Crystal	Symmetry	Case	Method	Remark	Result
amorphous indium gallium zinc oxide with an atomic ratio of In:Ga:Zn = 3:2:1	-	Ga atom (bonded to 4 O; 3.56 Å from the defect) at an O vacancy holding two H (charge 0; as two H on metals; the missing O was bonded to 2 In and 2 Ga; nearest metals Ga at 1.6 Å, Ga at 1.9 Å, In at 2.9 Å, In at 3.4 Å and In at 3.5 Å)	LAK on r2SCAN geometries	such values missed their lab check; a learned potential made the glass; includes a lasting rearrangement of the glass	C_Q(⁷¹Ga) 14.1 MHz
reaction Ir(MeCp)(cod)(g) + 9/2 CH3OH(g) → Ir(s) + 7 C2H4(g) + 9/2 HCHO(g)	-	cod: 1,5-cyclooctadiene	RPBE//rev-vdW-DF2	this method missed its lab check, putting depositions too far uphill	electronic energy of reaction 4.99 eV; ΔG<sub>rxn</sub> (200 °C, each gas at 1 bar) -0.75 eV; ΔG<sub>rxn</sub> (300 °C, each gas at 1 bar) -1.77 eV; ΔG<sub>rxn</sub> (400 °C, each gas at 1 bar) -2.78 eV
cubic GaAs	-	substitutional carbon impurity at the arsenic site neighboring a missing arsenic atom, charge -1, spin 1/2, about C1 symmetry, nucleus: Ga with 3 As at 2.48 to 2.49 Å, with the most spin	PBEsol on HSE06 geometries	this charge is never the stable one	net spin within the atom's Voronoi cell 0.324 electrons
CaF2	Fm-3m	vacancy of Ca next to interstitial H, charge -1, C2v symmetry, atom: the defect's H, with 2 F and 1 Ca as neighbours	r2SCAN meta-GGA	-	H...F separation to the closest acceptor toward which the F-H bond is directed 1.16 Å; D···A distance (F–H···F, nearest acceptor faced by the bond) 2.26 Å; donor–hydrogen–acceptor angle for F–H and the nearest acceptor it faces (F) 157 °
β-Ga<sub>2</sub>O<sub>3</sub>	-	substitutional carbon impurity at the oxygen site neighboring a substitutional iron impurity at the gallium site, charge +1, spin 2, on the Ga site with 6 O at a mean 2.00 Å and the O site with 3 Ga at a mean 1.87 Å, about Cs symmetry, nucleus: Fe with 5 O at 1.93 to 2.10 Å and 1 C at 2.09 Å, part of the defect and with the most spin	PBEsol on HSE06 geometries	transition-metal guests' couplings missed their lab check; may be spin-contaminated; the orbital term is left out, and may be large	isotropic ⁵⁷Fe hyperfine coupling constant A<sub>iso</sub> -18.0 MHz; anisotropic ⁵⁷Fe hyperfine coupling constant b (A∥ = a + 2b) -3.87 MHz
C	Fd-3m	vacancy of C next to a vacancy of C, net spin 2 μB at charge 0 and 1 μB at charge -1	HSE06 hybrid DFT	the spin is unsure; may be a broken-symmetry spin state	mass-weighted lattice relaxation ΔQ between the 0 and -1 charge states 0.38 amu^½ Å; maximum atomic displacement between charge states 0 and -1 0.06 Å
bare Pt(111)	-	C atom (bonded to 3 H and N; one of 8 alike) of intact adsorbed Hf(NMe2)4, coverage 0.94 per nm²	PBEsol ΔSCF on r2SCAN+rVV10 geometries	its lab check passed, but had no case like this	C 1s binding energy (referenced to the Fermi level, calibrated to one measured line) 284.55 eV
zinc-blende InP	F-43m	P on In's site next to P on In's site, charge -1, spin 1/2, about C1 symmetry, nucleus: In with 4 P at 2.55 to 2.58 Å, 3.83 Å from the atom with the most spin	r2SCAN on HSE06 geometries	this charge is never the stable one	net spin within the atom's Voronoi cell 0.019 electrons
monoclinic HfO<sub>2</sub>(-111), initially bare, with 0.8 HBr per nm² added	-	recoil ejection of Br from the surface, T = 0 K, cell area A = 1.31 nm², outward recoil ⊥ surface, outermost Br bound to 3 substrate Hf atoms	r2SCAN molecular dynamics	not checked against measurements; it probably comes clear as an ion, and the cost of making it neutral is counted	energy threshold for recoil-induced ejection (E<sub>thr</sub>) 5.49 eV; E<sub>th</sub>(recoil)/E<sub>removal</sub>(frozen atoms) 1.09
amorphous In-Zn oxide (In:Zn = 1:5)	-	Zn atom (bonded to 4 O; 3.85 Å from the defect) at an O vacancy holding one H (charge +1; as H on metal; the missing O was bonded to 2 In and 2 Zn; nearest metals Zn at 2.0 Å, Zn at 2.0 Å, In at 2.2 Å, In at 2.9 Å and Zn at 3.2 Å)	LAK on r2SCAN geometries	such values missed their lab check; a learned potential made the glass	⁶⁷Zn NQCC (C_Q) 15.9 MHz
HCOOH adsorbed on Ru(0001) precovered with 1.9 (MeCp) per nm²	-	1.59 nm² cell	optB88-vdW//rev-vdW-DF2	the same calculation in rev-vdW-DF2 missed its lab check on clean surfaces; the clean surface's cell may differ in width	adsorption energy penalty vs. the clean surface (positive = weaker binding) 0.00 eV
amorphous In-Zn-O with In:Zn = 5:1	-	O atom (bonded to 4 In at 2.10 to 2.29 Å), melt-quench model no. 6, without defects	r2SCAN with semicore states	such values missed their lab check; a learned potential made the glass	nuclear quadrupole coupling constant C_Q of ¹⁷O 1.90 MHz